Computed values

* Cs2InF5 in P4/mmm, neutral In vacancy, 32-atom cell, from the pure elements: PBEsol formation enthalpy 12.85 eV